monoclinic intermetallic Ag4Sn (No. 12) | HSE06 | computed energy gap 0.00 eV
palmierite-type Ba3V2O8, uniaxially strained by +1.5% along [1-100] | PBE0 | computed energy gap 6.13 eV; vs experimental value: unstrained Ba3V2O8 (rhombohedral, R-3m): optical gap = 4.0 eV (fundamental absorption boundary, optical absorption)
tetragonal Hf2ZrCN2 (No. 107) | r2SCAN | computed energy gap 0.00 eV
tetragonal copper gallium aluminum sulfide (Cu2GaAlS4) (No. 82) | MS-B86bl | computed energy gap 1.48 eV
rhombohedral gold tin antimonide (Au2SnSb) (No. 166), ε_biax = -1.5% in the (11-20) plane | optB88-vdW | computed energy gap 0.00 eV
monoclinic As4Se3Te3 (No. 8) | GLLB-SC | computed energy gap 0.67 eV; vs experimental value: As2Se1.5Te1.5 (alloy, amorphous): optical gap = 0.94 eV (optical absorption edge)
tetragonal intermetallic IrCuSn4 (No. 123) | HSEsol+SOC | computed energy gap 0.00 eV
hexagonal BeZn2STe2 (No. 186), ε_biax = -1.5% in the (11-20) plane | HSE12s | computed energy gap 1.50 eV